Simulation summary

formula & symmetry & functional & result \\
\hline
ordered K₀.₅Li₀.₅FeI₄ & C2/m & r²SCAN+U+rVV10 & shortest Fe–I distance 2.54 Å; shortest Li–I distance 2.91 Å; shortest K–I distance 3.52 Å \\
BaO₆PdRu & P312 & DFT-r2SCAN & shortest Ru–O distance 1.92 Å; shortest Pd–O distance 1.98 Å; shortest Ba–O distance 2.67 Å \\
GeNa₂Rh₂S₆ & C2/m & DFT-r2SCAN & shortest Rh–S distance 2.37 Å; shortest Ge–S distance 2.40 Å; shortest Na–S distance 2.85 Å \\
Co₁₇Sc₂ & R3̄m & DFT-r2SCAN & Co–Co nearest-neighbor distance 2.27 Å; shortest Sc–Co distance 2.85 Å \\
Y3Mg11 & Immm & DFT-r2SCAN & Mg–Mg nearest-neighbor distance 2.87 Å; shortest Y–Mg distance 3.28 Å \\
C₁₅H₁₄BrMnN₂O₃S & P1̄ & r²SCAN+rVV10 & shortest Mn–Br distance 2.56 Å \\
AlBiHf₂Pd₂ & I4̄2d & DFT-r2SCAN & shortest Hf–Pd distance 2.63 Å; shortest Pd–Al distance 2.67 Å; shortest Pd–Bi distance 2.79 Å \\
F₆GaNaNi & P4₂nm & r²SCAN+U & shortest Ga–F distance 1.90 Å; shortest Ni–F distance 2.02 Å; shortest Na–F distance 2.16 Å \\
Sc2NiIr3 & R-3m & DFT-r2SCAN & shortest Ni–Ir distance 2.49 Å; shortest Sc–Ir distance 2.89 Å \\
FeHf₂Mn & Fm3̄m & DFT-r2SCAN & shortest Hf–Fe distance 2.81 Å; shortest Hf–Mn distance 2.81 Å \\
MgS₅Sr₂Zr & Cmc2₁ & DFT-r2SCAN & shortest Mg–S distance 2.37 Å; shortest Zr–S distance 2.50 Å; shortest Sr–S distance 2.92 Å \\
Ba₂O₆UY & I4/m & r²SCAN+U & shortest U–O distance 2.16 Å; shortest Y–O distance 2.25 Å; shortest Ba–O distance 2.79 Å \\